Computed values

HSE06 run on ScAlN2 (Pmmn), +1.5% uniaxial strain along [100] finished: calculated band-gap energy = 2.00 eV
r2SCAN run on ordered Ti0.5Zr0.5Se0.5Te1.5 (P3m1, trigonal), in the unit cell of TiMoSeTe3 finished: calculated band-gap energy = 0.00 eV
HSE06 run on Cd2MgSeTe2 (Imm2, orthorhombic) finished: calculated band-gap energy = 1.82 eV
HSE06 run on Al2Ga3BAs6 (P3m1, trigonal), (0001)-plane biaxial strain: +1.6%, cell clamped out of plane finished: calculated band-gap energy = 0.58 eV